First-principles data

compound  functional  remark  Seebeck coefficient at 300 K [μV K⁻¹]
a-Ta-Ti-B-Nb (29 at.% Ti, 24 at.% B and 8 at.% Nb, balance Ta)  r2SCAN meta-GGA  a learned potential made the glass; not converged  1.2
a-La-Ti-Ca-W (26 at.% Ti, 24 at.% Ca and 6 at.% W, balance La)  r2SCAN meta-GGA  a learned potential made the glass; the alloy has partly unmixed; not converged  -0.1
amorphous W61Ni39  r2SCAN meta-GGA  a learned potential made the glass; some cells are partly ordered; not converged  1.6
melt-quenched amorphous Mo-B-W (40 at.% B and 19 at.% W, balance Mo)  r2SCAN meta-GGA  a learned potential made the glass; not converged  -3.6
a-W-P-Pt (18 at.% P and 8 at.% Pt, balance W)  r2SCAN meta-GGA  a learned potential made the glass; not converged  -1.7
amorphous W53B37N5Ta5  r2SCAN meta-GGA  a learned potential made the glass; not converged  -3.3
a-W-Y-P-Al (20 at.% Y, 17 at.% P and 12 at.% Al, balance W)  r2SCAN meta-GGA  a learned potential made the glass; the alloy has partly unmixed; not converged  -2.2
amorphous Zr78Nb22  r2SCAN meta-GGA  a learned potential made the glass; not converged  2.9